Computed values

- MgZrO₃ [R3c]: SCAN (remark: doubtful: it includes the strain energy of another functional's geometry) ΔEf -3.49 eV per atom
- ordered Ge₀.₂₅Sn₀.₇₅Te₀.₇₅Se₀.₂₅ [Amm2]: HSE mean atomic volume 30.4 Å³/atom
- YZnIn₂ [C2/m]: TM theoretical energy gap 0.00 eV
- Co₂CrSe₄ [P4̄2m]: HSE (remark: doubtful) net magnetization 0.57 μB/atom
- HfNb₂Si₂C₅ [R3m]: HSE DOS near EF (about ±0.2 eV) 0.279 states/eV per atom
- CN [Pnnm]: r2SCAN+D3(BJ) mean atomic volume 6.1 Å³/atom
- Hf₂CuRh [P4/mmm]: GGA-PBEsol ΔEf -0.47 eV per atom
- Sc₂GaN₃ [P3m1], keeping the In₂GaN₃ lattice: GGA-PBEsol (remark: without LO-TO splitting) top zone-centre optical mode 618 cm⁻¹